According to DFT (PBEsol), ordered MgS<sub>0.5</sub>Se<sub>0.5</sub> (space group P4/mmm) has a mean electron mass of 0.31 electron masses.
At the DFT (PBEsol) level, Al<sub>3</sub>ScO<sub>6</sub> (space group Cm) (biaxially strained by +1.2% in the (100) plane) (remark: doubtful) shows a mean electron mass of 0.92 electron masses.
At the optB88-vdW level, K2CuAs (space group Cmcm) (at 3 GPa) shows a mean electron mass of 0.37 electron masses.
At the DFT-LDA level, InSb3S6 (space group R3m) (remark: doubtful: the gap is so narrow that the bands may be inverted) shows a mean electron mass of 0.33 electron masses.
At the WC level, octalithium plumbate (space group R-3) (uniaxial ε_[0001] = +1.6%, ε<sub>⊥</sub> = 0) shows a mean electron mass of 0.61 electron masses.
According to rSCAN, SnZrBa<sub>2</sub>O<sub>6</sub> (space group P4/mmm) (biaxially strained by -0.5% in the (001) plane) has a mean electron mass of 0.33 electron masses.
At the GLLB-SC level, scheelite-type NaO4I (space group I41/a) (+3% biaxial strain in the (001) plane) shows a mean electron mass of 0.89 electron masses.
At the DFT (PBEsol) level, Tl<sub>5</sub>Cl<sub>9</sub> (space group R-3c) (under 6 GPa pressure) shows a mean electron mass of 0.31 electron masses.